Calculated properties

compound; symmetry; case; method; remark; result
4H-SiC; #186; substitutional Ge impurity at the Si site paired with a substitutional F impurity at the C site (GeSi–FC), lowest-energy configuration for each charge state; HSE; not checked against measurements; "charge-state +1 relaxation volume, Fermi level pinned to the valence band edge 6.6 Å3; relaxation volume ΔV_rel of the +1 charge state, Fermi energy at the conduction band edge 7.0 Å3; sensitivity of the defect formation energy to biaxial tensile strain in the (001) plane, charge state +1, electron chemical potential at the VBM -150 meV/%; rate of change of the formation energy with uniaxial-stress tensile strain along [100], q = +1, Fermi energy at the valence band edge, lowest value over orientations -123 meV/%; max. dE_f/dε over orientations (uniaxial stress ∥ [100], tensile ε > 0, q = +1, EF = E_VBM) 64 meV/%"
HBr-covered rutile SnO2(110) (3.1 HBr/nm², initially bare); -; in-plane supercell area: 1.29 nm2; r2SCAN+rVV10; "from a provisional projection; sensitive to the slab's thickness"; "initial-state average ICOHP of the back bonds to Sn left unbroken, for surface O that gains 1 added H neighbors -6.07 eV; post-modification mean ICOHP of surviving back bonds to Sn at surface O bonded to 1 added H -4.18 eV"
amorphous InGaZnO4 slab bearing 6.9 OH per square nanometer of surface; -; band of the bend of OH bonded to Ga (one mode per cell) at the reacting site after the step O-SiH3* + H2O → O-SiH2(OH)* + H2 (earlier: SiH3(NiPr2) binds at O-H and loses NiPr2 as HNiPr2), slab model with a cell area of 1.2 nm²; GGA-PBEsol; "not checked against measurements; one small patch, and a learned potential made the glass; the product may have lower forms"; IIR per cell (E ⊥ surface) 10 km/mol
loss of CH3 from adsorbed AlH(CH3)2, giving AlH(CH3)* and CH3*, on Al-terminated Al3Ta(110) already carrying 3.6 N(CH3)2 per nm²; -; periodic surface cell of 1.4 square nanometres; RPBE//rev-vdW-DF2; "the layer rearranges into a higher form than its reference, and a lower one may exist; only an estimate, as no saddle converged; the reactant is unbound in this method, so this means little"; Ea from the adsorbed reactant 0.06 eV
single cobalt adatom at an A-type step, with its square microfacet, on Ru(0001); -; -; RPBE; -; adatom energy at the step bottom relative to the terrace -0.828 eV
polar orthorhombic HfO2; #29; substitutional N impurity at the O site paired with a substitutional F impurity at the O site (NO–FO), charge -1, spin 1/2, on the O site with 3 Hf at a mean 2.10 Å and the O site with 4 Hf at a mean 2.18 Å, about C1 symmetry, nucleus: O with 3 Hf at 2.03 to 2.15 Å, 2.15 Å from the atom with the most spin; DD-PBE0 on HSE06 geometries; "this charge is never the stable one; the electron may be partly the host's own"; "isotropic ¹⁷O hyperfine constant A_iso -14.9 MHz; axial component of the ¹⁷O hyperfine tensor, (A∥ − A_iso)/2 -5.37 MHz; oxygen-17 quadrupole coupling constant (QCC) 2.11 MHz; net unpaired spin inside the atomic Voronoi polyhedron 0.072 electrons"
outward migration of nitrogen at the Al/Rh-terminated (110) surface of RhAl; -; 1.3 nitrogen atoms per square nanometer, reaching the best surface site from the best buried site no deeper than 2.15 Å; r2SCAN+rVV10 on rescaled rev-vdW-DF2 geometries; not checked against measurements; overall energy barrier without zero-point correction 0.35 eV
Lu2Ni2Al; Immm; -; r²SCAN; not checked against measurements; "EPC constant λ 0.295; transport electron-phonon coupling constant λtr along a 0.293; transport e-ph coupling strength in the b direction, λtr,b 0.308; transport EPC constant λtr (c axis) 0.334; logarithmic average phonon frequency ω_log 14.9 meV"
amorphous In2O3; -; "In atom (neighbours O at 2.05, 2.12, 2.16, 2.18 and 2.20 Å; nearest metal In at 3.17 Å; 2.13 Å from the defect) at an O vacancy (charge +2; the missing O was bonded to 4 In; nearest metals In at 2.1 Å, In at 2.1 Å, In at 2.6 Å, In at 3.0 Å and In at 3.5 Å)"; HSE06 ΔSCF on r2SCAN geometries; "not checked against measurements; a learned potential made the glass; without the cell's charged background, about 0.2 eV higher per unit of positive charge"; In 3d core-level shift (CLS) from the mean In binding energy in the pristine film 0.13 eV
free-standing (-111) slab of monoclinic (P21/c) ZrO2 with 6 cation layers; -; with 2 H2O taken up on each face, doped with 1 Ti for Zr per 44 Å² cell, dopants in the second cation layer; r2SCAN on r2SCAN+rVV10 geometries; not checked against measurements; solution energy E_sol referenced to rutile-phase TiO2 and monoclinic ZrO2 0.376 eV per Ti
substitutional nitrogen impurity (N_O) in an amorphous oxide of Ga and Zn in the atomic ratio 5:1; -; mean value over the sites; HSE; "a learned potential made the glass; not checked against measurements, and a related check on crystals missed; the sites that gave a value needn't be typical"; incorporation energy of ½N2 into the O vacancy (initial charge +2, final charge -1, Fermi energy at the CBM, negative if exothermic) -2.09 eV
wurtzite GaN; #186; substitutional Mg impurity at the Ga site paired with a substitutional F impurity at the N site (MgGa–FN), charge state -1; r²SCAN; such values missed their lab check; "initial-state ΔBE(N 1s) vs. defect-free crystal (single atom at r = 2.5 Å from defect center) -1.30 eV; initial-state ΔBE(N 1s) vs. defect-free crystal (single atom at r = 2.7 Å from defect center) -1.04 eV; initial-state ΔBE(N 1s) vs. defect-free crystal (single atom at r = 2.8 Å from defect center) -0.98 eV; initial-state ΔBE(N 1s) vs. defect-free crystal (single atom at r = 2.9 Å from defect center) -0.41 eV; initial-state ΔBE(N 1s) vs. defect-free crystal (single atom at r = 3.0 Å from defect center) -0.38 eV; initial-state ΔBE(N 1s) vs. defect-free crystal (single atom at r = 3.4 Å from defect center) -0.33 eV"
amorphous In-Ga-Zn-O (In:Ga:Zn = 5:1:3); -; "O atom (neighbours Zn at 1.99 Å (which has 3 O), In at 2.13 Å (5 O), In at 2.25 Å (6 O), In at 2.41 Å (5 O); 2.51 Å from the defect) at an O vacancy (charge 0; the missing O was bonded to 2 In and 2 Zn; nearest metals Zn at 1.6 Å, Zn at 1.7 Å, In at 2.0 Å, In at 2.3 Å and Ga at 3.3 Å)"; HSE06 on r2SCAN geometries; "such values missed their lab check; a learned potential made the glass; the structure isn't a minimum in HSE06"; "nuclear quadrupole coupling constant C_Q of ¹⁷O 5.72 MHz; asymmetry ηQ of the quadrupole coupling tensor 0.33"
substrate-free Hf0.5Zr0.5O2 film with a thickness of 6 cation layers, cut parallel to the (001) plane of the polar Pca21 crystal; -; polar axis c, Hf and Zr in alternate planes, with 2 × (O added as a peroxide) on each face per 26 Å² cell, faces named by its polarization as cut; r2SCAN+rVV10; "not checked against measurements; the film left that phase as it relaxed, and what it became depends on the search; the k-mesh can miss a band edge"; "ionization energy at the positive polar face 7.63 eV; electron affinity of the positive polar surface 4.34 eV"
alpha-quartz SiO2; -; native O interstitial paired with a substitutional Zr impurity at the Si site (O_i–Zr_Si), net magnetization 0 μB (q = 0), 1 μB (q = -1); r²SCAN; "a lower electronic state was found; such values missed their lab check"; "Franck–Condon relaxation energy in charge state 0 after a vertical transition from charge state -1 2.18 eV; electron–phonon coupling strength (Huang–Rhys factor) in charge state 0, from the geometry of charge state -1 48; energy of the effective phonon mode at charge 0, 1D configuration coordinate for the 0/-1 transition 41 meV; energy of the effective phonon mode at charge -1, 1D configuration coordinate for the 0/-1 transition 47 meV"
gaseous NbCl5(NCMe)⁺; -; doublet, cation of: (acetonitrile)pentachloroniobium; ωB97X-D3(BJ); -; "most positive spin population of an individual chlorine atom from Hirshfeld analysis 0.50; net Hirshfeld spin on the coordinated acetonitrile 0.00"